Calculated properties

rammelsbergite (NiAs2) (space group Pnnm), (100) surface, ending in As over Ni by r2SCAN → outward relaxation of surface As atoms relative to the slab center -0.07 angstrom
Ba2P2S6 (space group P21/c), S vacancy, site 4e at 0.31 0.53 0.25 by r2SCAN+rVV10 with HSE06 band edges (remark: further charges may be stable) → N_unpaired (q = +2) 0.00, N_unpaired (q = +1) 1, N_unpaired (q = 0) 0.00